DFT results

According to r2SCAN on r2SCAN+rVV10 geometries, a Pca2_1 HfO2 (100) slab in vacuum (6 cation layers) (polar axis c, 1×2 cell, bare, doped with 2 Sc for Hf and 1 O vacancy per 51 Å² cell, dopants in the second cation layer) (remark: the same calculation in r2SCAN+rVV10 missed its lab check; the doped film is only metastable with the dopants in the middle; includes a rearrangement of a face with the dopants in the middle) has a segregation energy from the film center, negative if favorable of -0.130 eV per Sc.